Calculated properties

Compound & Space group & Functional & Result & experiment \\
\hline
MgZnO2 & Cm & PBEsol & frequency of the lowest Γ-point optical mode (negative values denote imaginary frequencies) 106.3 1/cm & - \\
cubic barium titanate & - & PBE & frequency of the lowest Γ-point optical mode (negative values denote imaginary frequencies) -249.3 1/cm; average high-frequency dielectric constant 6.802; n_avg (long-wavelength limit, mean over directions) 2.608; Δn (ne − no) 0.000 & refractive index 2.4 (cubic perovskite, single crystal, paraelectric phase); BaTiO3 (P4mm): electronic permittivity 5.8 (from n squared), size of the birefringence 0.097 (single crystal, at 450 nm) \\